{"compound": "Tl2CeDySe4", "space_group": "P2/m", "method": "r2SCAN+rVV10", "electron effective mass [electron masses]": 8.50}
{"compound": "NpHS", "space_group": "P-6m2", "method": "r2SCAN meta-GGA", "electron effective mass [electron masses]": 0.33}
{"compound": "RbScIn2Br6", "space_group": "R-3", "method": "r2SCAN+rVV10", "electron effective mass [electron masses]": 3.70}
{"compound": "Rb2Sc2US6", "space_group": "C2/m", "method": "r2SCAN+rVV10", "electron effective mass [electron masses]": 21.00}
{"compound": "Cs2KGaH6", "space_group": "Fm-3m", "method": "r2SCAN meta-GGA", "electron effective mass [electron masses]": 0.37}
{"compound": "ordered CsK0.5Li0.5Se", "space_group": "Ibam", "method": "r2SCAN+rVV10", "electron effective mass [electron masses]": 0.31}
{"compound": "ordered Cd0.2Zn0.8S", "space_group": "P3m1", "method": "r2SCAN meta-GGA", "electron effective mass [electron masses]": 0.28}
{"compound": "TaS3", "space_group": "P2_1/m", "method": "r2SCAN+rVV10", "electron effective mass [electron masses]": 0.73}